Computed values

formula; case; method; Ge(central)–Ge(leaving) bond length [angstrom]; abs(ν_imag) [cm⁻¹]; d(Ge–O) of the forming bond [angstrom]; angle between the forming bond and the leaving-group bond [deg]
first transition state in the aqueous cleavage of the Ge-Ge bond of GeH3-GeH3 (a cluster model of germanium) by water (helped by H3PO4); "3 further explicit waters, etchant at 1 mol/L, direct path with no adduct; at this point: Ge-O forms, Ge-Ge breaks and H transfer"; B3LYP-D4/C-PCM; 3.275; 47; 1.907; 173
transition state in the aqueous oxidation of the Ge-Ge bond of GeH2(GeH3)-GeH3 (a cluster model of germanium) by HO2⁻; "6 further explicit waters, etchant at 1 mol/L, one-step oxidation; at this point: 2 Ge-O bonds form, Ge-Ge breaks and O-O breaks"; B3LYP-D4/C-PCM; 2.589; 543; 2.509; 48
transition state in the aqueous oxidation of the Ge-Ge bond of Ge(OH)3-GeH3 (a cluster model of germanium) by ClO⁻; "3 further explicit waters, etchant at 1 mol/L, one-step oxidation; at this point: 2 Ge-O bonds form, Ge-Ge breaks and O-Cl breaks"; B3LYP-D4/C-PCM; 2.564; 375; 1.951; 67